compound & space group & method & result \\
\hline
Cs2MnP2Se6 & P21/c & r²SCAN+rVV10 & electron DOS mass m$_{de}$ 3.5 m_e; effective density of states in the conduction band at room temperature 1.6e+20 cm⁻³; energy difference from the first conduction band to the next with the same spin 0.00 eV; m$_h$ 6.6 m_e; density of states effective mass of holes 7.6 m_e; N$_V$ (300 K) 5.3e+20 cm⁻³ \\
CsK2MnH6 (cesium potassium manganese hydride) & I4/mmm, No. 139 & DFT-r2SCAN & electron DOS mass m$_{de}$ 0.99 m_e; effective density of states in the conduction band at room temperature 2.5e+19 cm⁻³; energy difference from the first conduction band to the next with the same spin 0.24 eV; m$_h$ 21 m_e; density of states effective mass of holes 15 m_e; N$_V$ (300 K) 1.4e+21 cm⁻³ \\
Li$_2$Ga$_7$ & Cm & DFT-r2SCAN & electron DOS mass m$_{de}$ 0.68 m_e; effective density of states in the conduction band at room temperature 1.4e+19 cm⁻³; ΔE to next CB 0.51 eV; m$_h$ 0.20 m_e; density of states effective mass of holes 0.31 m_e; N$_V$ (300 K) 4.4e+18 cm⁻³ \\
Y$_4$CoCr$_3$O$_{12}$ & P$\bar{1}$ & r²SCAN+U & electron DOS mass m$_{de}$ 3.1 m_e; effective density of states in the conduction band at room temperature 1.4e+20 cm⁻³; energy difference from the first conduction band to the next with the same spin 0.08 eV; absolute energy difference between the majority- and minority-spin conduction band edges 0.17 eV; m$_h$ 4.3 m_e; density of states effective mass of holes 3.3 m_e \\
SrPbGeO$_4$ & P2$_1$2$_1$2$_1$ & DFT-r2SCAN & electron DOS mass m$_{de}$ 4.2 m_e; effective density of states in the conduction band at room temperature 2.2e+20 cm⁻³; ΔE to next CB 0.00 eV; m$_h$ 2.8 m_e; density of states effective mass of holes 6.1 m_e; N$_V$ (300 K) 3.7e+20 cm⁻³ \\
BaLaS$_2$F & P4/nmm & r²SCAN+rVV10 & electron DOS mass m$_{de}$ 0.98 m_e; effective density of states in the conduction band at room temperature 2.4e+19 cm⁻³; ΔE to next CB 0.64 eV; m$_h$ 2.1 m_e; density of states effective mass of holes 5.6 m_e; N$_V$ (300 K) 3.4e+20 cm⁻³ \\
Cs$_2$Ni$_2$PdS$_4$ & Fmmm & r²SCAN+rVV10 & electron DOS mass m$_{de}$ 4.5 m_e; effective density of states in the conduction band at room temperature 2.4e+20 cm⁻³; ΔE to next CB 0.15 eV; m$_h$ 4.7 m_e; density of states effective mass of holes 7.4 m_e; N$_V$ (300 K) 5e+20 cm⁻³ \\
K2Y2USe6 (potassium yttrium uranium selenide) & C2/m, No. 12 & r²SCAN+rVV10 & electron DOS mass m$_{de}$ 11 m_e; effective density of states in the conduction band at room temperature 9e+20 cm⁻³; energy difference from the first conduction band to the next with the same spin 0.14 eV; m$_h$ 14 m_e; density of states effective mass of holes 8.1 m_e; N$_V$ (300 K) 5.8e+20 cm⁻³ \\
V$_4$O$_5$(PO$_4$)$_2$ & P1 & r²SCAN+U & electron DOS mass m$_{de}$ 5.4 m_e; effective density of states in the conduction band at room temperature 3.1e+20 cm⁻³; energy difference from the first conduction band to the next with the same spin 0.28 eV; absolute energy difference between the majority- and minority-spin conduction band edges 0.88 eV; m$_h$ 9.7 m_e; density of states effective mass of holes 6.0 m_e \\
C$_{10}$H$_{12}$BrNO$_3$ & P2$_1$ & r²SCAN+rVV10 & electron DOS mass m$_{de}$ 2.9 m_e; effective density of states in the conduction band at room temperature 1.2e+20 cm⁻³; ΔE to next CB 0.30 eV; m$_h$ 12 m_e; density of states effective mass of holes 10 m_e; N$_V$ (300 K) 7.9e+20 cm⁻³ \\
K$_3$WF$_8$ & Cmc2$_1$ & r²SCAN+U & electron DOS mass m$_{de}$ 20 m_e; effective density of states in the conduction band at room temperature 2.3e+21 cm⁻³; energy difference from the first conduction band to the next with the same spin 0.00 eV; absolute energy difference between the majority- and minority-spin conduction band edges 0.59 eV; density of states effective mass of holes 14 m_e; N$_V$ (300 K) 1.4e+21 cm⁻³ \\
Ag$_2$HgSiTe$_2$Se$_2$ & C2 & r²SCAN+rVV10 & electron DOS mass m$_{de}$ 0.14 m_e; effective density of states in the conduction band at room temperature 1.3e+18 cm⁻³; ΔE to next CB 1.35 eV; m$_h$ 0.77 m_e; density of states effective mass of holes 1.7 m_e; N$_V$ (300 K) 5.5e+19 cm⁻³ \\
CsBSe2 & C2/c & r²SCAN+rVV10 & electron DOS mass m$_{de}$ 1.4 m_e; effective density of states in the conduction band at room temperature 4.4e+19 cm⁻³; ΔE to next CB 0.63 eV; m$_h$ 1.4 m_e; density of states effective mass of holes 3.1 m_e; N$_V$ (300 K) 1.4e+20 cm⁻³ \\
CoBO3 & P-1 & r²SCAN+U & electron DOS mass m$_{de}$ 24 m_e; effective density of states in the conduction band at room temperature 2.9e+21 cm⁻³; energy difference from the first conduction band to the next with the same spin 0.00 eV; m$_h$ 3.7 m_e; density of states effective mass of holes 7.6 m_e; N$_V$ (300 K) 5.3e+20 cm⁻³ \\
Ba$_8$As$_5$H & I$\bar{4}$ & r²SCAN+rVV10 & electron DOS mass m$_{de}$ 2.2 m_e; effective density of states in the conduction band at room temperature 8.4e+19 cm⁻³; ΔE to next CB 0.02 eV; m$_h$ 1.4 m_e; density of states effective mass of holes 3.2 m_e; N$_V$ (300 K) 1.5e+20 cm⁻³ \\
Tl$_2$PrPmS$_4$ & P2/m & r²SCAN+rVV10 & electron DOS mass m$_{de}$ 1.5 m_e; effective density of states in the conduction band at room temperature 4.5e+19 cm⁻³; ΔE to next CB 0.04 eV; m$_h$ 0.36 m_e; density of states effective mass of holes 0.37 m_e; N$_V$ (300 K) 5.6e+18 cm⁻³ \\